First-principles data

Ba4Bi5As2 in No. 10 | r²SCAN+rVV10 | C44 21.2 GPa | C55 3.6 GPa | C66 19.8 GPa | C15 -1.2 GPa | C25 2.3 GPa | C35 -1.0 GPa
CaMgS2 in No. 63 | DFT (r2SCAN) (remark: elastically unstable) | C44 33.5 GPa | C55 33.9 GPa | C66 -2.5 GPa
AgMg5O6 in C2/m | DFT (r2SCAN) | C44 89.5 GPa | C55 95.6 GPa | C66 102 GPa | C15 31.1 GPa | C25 -7.0 GPa | C35 20.1 GPa
Pt2Al in No. 51 | DFT (r2SCAN) | C11 357 GPa | C12 176 GPa | C13 139 GPa | C22 335 GPa | C23 178 GPa | C33 375 GPa
La2Rh5Cu5 in No. 47 | DFT (r2SCAN) | C11 264 GPa | C12 108 GPa | C13 92.0 GPa | C22 234 GPa | C23 117 GPa | C33 229 GPa
Chevrel MgMo6S8 | DFT (r2SCAN) | C15 8.2 GPa
Li5ReO6 in No. 12 | DFT (r2SCAN) | C11 198 GPa | C12 47.0 GPa | C13 29.7 GPa | C22 213 GPa | C23 29.3 GPa | C33 225 GPa
BSeF in No. 160 | r²SCAN+rVV10 | C11 171 GPa | C12 25.0 GPa | C13 3.8 GPa | C33 29.2 GPa | C44 7.0 GPa | C14 -2.8 GPa
Y5Si2As2 in No. 64 | DFT (r2SCAN) | C44 38.0 GPa | C55 50.5 GPa | C66 19.4 GPa
TiIrGe in Pnma | DFT (r2SCAN) | C11 276 GPa | C12 141 GPa | C13 135 GPa | C22 303 GPa | C23 183 GPa | C33 373 GPa
CaMg6Ga in No. 38 | DFT (r2SCAN) (remark: elastically unstable) | C44 -33.3 GPa | C55 19.0 GPa | C66 14.0 GPa
ScRu2B3 in No. 63 | DFT (r2SCAN) | C11 465 GPa | C12 171 GPa | C13 164 GPa | C22 417 GPa | C23 141 GPa | C33 493 GPa
Ca3NiZn3 in No. 12 | DFT (r2SCAN) | C46 2.7 GPa
Sc6C2Bi3 in No. 139 | DFT (r2SCAN) | C11 154 GPa | C12 56.2 GPa | C13 36.1 GPa | C33 127 GPa | C44 31.7 GPa | C66 67.6 GPa
Ca2Ni7AlP3 in No. 119 | DFT (r2SCAN) | C11 242 GPa | C12 57.0 GPa | C13 116 GPa | C33 216 GPa | C44 78.9 GPa | C66 35.5 GPa
IrPdB in No. 11 | DFT (r2SCAN) | C46 0.2 GPa
Y2ScAl3 in P4/mmm | DFT (r2SCAN) | C11 88.7 GPa | C12 61.1 GPa | C13 56.9 GPa | C33 98.4 GPa | C44 76.3 GPa | C66 76.6 GPa
Sr3Zn2Ga2 in No. 12 | DFT (r2SCAN) | C11 54.4 GPa | C12 19.8 GPa | C13 22.1 GPa | C22 63.8 GPa | C23 17.0 GPa | C33 63.6 GPa
La3GaSi3 in No. 44 | DFT (r2SCAN) | C44 45.7 GPa | C55 43.8 GPa | C66 72.4 GPa
orthorhombic NaTaO3 in No. 62 | DFT (r2SCAN) | C11 269 GPa | C12 75.3 GPa | C13 86.1 GPa | C22 309 GPa | C23 32.6 GPa | C33 250 GPa
CaY2Zn2 in Cmcm | DFT (r2SCAN) | C44 25.6 GPa | C55 36.7 GPa | C66 39.2 GPa
C10H8ClN3O2Zn in No. 2 | r²SCAN+rVV10 | C45 -4.0 GPa | C46 -0.3 GPa | C56 1.1 GPa
Li4NbO4 in No. 87 | DFT (r2SCAN) | C11 125 GPa | C12 66.3 GPa | C13 53.5 GPa | C33 129 GPa | C44 34.5 GPa | C66 88.0 GPa
Sr2MgBiP in No. 36 | r²SCAN+rVV10 | C11 88.8 GPa | C12 29.1 GPa | C13 19.7 GPa | C22 70.8 GPa | C23 21.3 GPa | C33 61.3 GPa